DFT results

[HSE06] Mg2Ag2Ga2Se3S3 in P1: computed electronic band gap = 1.59 eV